{"formula": "ZrNb2Al", "sg": "P4/mmm", "xc": "optB88-vdW", "calculated VBM–CBM gap [eV]": 0.00}
{"formula": "BeHg₃Se₂Te₂", "sg": "Pmm2", "xc": "PET-OMat-S+D3(BJ) (machine-learned potential)", "formation enthalpy [eV atom⁻¹]": -0.16}